- bare (110) face of molybdenum, reaction TaCl5 → TaCl4* + Cl* at a full inhibitor layer of butanethiol (bound by BuSH → C4H9S* + ½ H2; 5.9 per nm²), less one molecule per cell,, in-plane cell area 1.54 nm²: r2SCAN+rVV10 transition-state Ta–Cl distance (reacting atoms) 3.42 Å, transition-state Ta–Mo distance (reacting atoms) 2.95 Å, transition-state Cl–Mo distance (reacting atoms) 2.53 Å